DFT results

Formula & Symmetry & Method & Result \\
\hline
C14H26N4 & P-1, no. 2 & r²SCAN+rVV10 & distance between the nearest carbon and hydrogen atoms 1.09 Å; distance between the nearest carbon and nitrogen atoms 1.30 Å; closest N–N contact distance 1.33 Å \\
La6Al7 & R-3m, no. 166 & DFT-r2SCAN & closest Al–Al contact distance 2.87 Å; closest La–La contact distance 3.08 Å \\
LaCoNb2N4 & Cmcm, no. 63 & DFT-r2SCAN & distance between the nearest cobalt and nitrogen atoms 1.92 Å; distance between the nearest niobium and nitrogen atoms 2.09 Å; distance between the nearest lanthanum and nitrogen atoms 2.42 Å \\
Tl3Cr2HfSe6 & C2/m, no. 12 & DFT-r2SCAN & distance between the nearest chromium and selenium atoms 2.59 Å; distance between the nearest hafnium and selenium atoms 2.67 Å; distance between the nearest thallium and selenium atoms 3.33 Å \\
La2PdPt3Sb4 & P-4m2, no. 115 & DFT-r2SCAN & distance between the nearest platinum and antimony atoms 2.61 Å; distance between the nearest palladium and antimony atoms 2.70 Å; distance between the nearest lanthanum and palladium atoms 3.43 Å \\
Sc4Mg3Au & P4/mmm, no. 123 & DFT-r2SCAN & distance between the nearest scandium and gold atoms 2.95 Å; distance between the nearest scandium and magnesium atoms 3.07 Å \\
Ba3Bi5 & Fdd2, no. 43 & r²SCAN+rVV10 & closest Bi–Bi contact distance 3.10 Å; distance between the nearest barium and bismuth atoms 3.59 Å \\
Y8Si3Te4S & R-3m & r²SCAN+rVV10 & distance between the nearest yttrium and silicon atoms 2.84 Å; distance between the nearest yttrium and sulfur atoms 2.88 Å; distance between the nearest yttrium and tellurium atoms 3.11 Å \\
Pr2Re3B6 & C2/c, no. 15 & DFT-r2SCAN & closest B–B contact distance 1.81 Å; distance between the nearest rhenium and boron atoms 2.12 Å; distance between the nearest praseodymium and boron atoms 2.76 Å \\
TaZnGa & Amm2, no. 38 & DFT-r2SCAN & closest Zn–Zn contact distance 2.38 Å; distance between the nearest zinc and gallium atoms 2.41 Å; distance between the nearest tantalum and gallium atoms 2.88 Å \\
Na3Y2MoO6 & C2/m, no. 12 & r²SCAN+U & distance between the nearest molybdenum and oxygen atoms 2.19 Å; distance between the nearest yttrium and oxygen atoms 2.27 Å; distance between the nearest sodium and oxygen atoms 2.41 Å \\
CaTiSe3 & P63/mmc, no. 194 & r²SCAN+rVV10 & distance between the nearest titanium and selenium atoms 2.53 Å; distance between the nearest calcium and selenium atoms 3.41 Å \\
K2NaThF8 & Pmmm, no. 47 & DFT-r2SCAN & closest F–F contact distance 1.96 Å; distance between the nearest thorium and fluorine atoms 2.26 Å; distance between the nearest sodium and fluorine atoms 2.32 Å; distance between the nearest potassium and fluorine atoms 2.65 Å \\
NiCrO4·H2O & C2/c, no. 15 & r²SCAN+U & distance between the nearest oxygen and hydrogen atoms 0.99 Å; distance between the nearest chromium and oxygen atoms 1.63 Å; distance between the nearest nickel and oxygen atoms 1.98 Å \\
Sr2AlZrO6 & Fm-3m & DFT-r2SCAN & distance between the nearest aluminum and oxygen atoms 1.89 Å; distance between the nearest zirconium and oxygen atoms 2.07 Å; distance between the nearest strontium and oxygen atoms 2.81 Å \\
Fr3RhH6 & Fm-3m, no. 225 & DFT-r2SCAN & distance between the nearest rhodium and hydrogen atoms 1.67 Å; distance between the nearest francium and hydrogen atoms 2.97 Å \\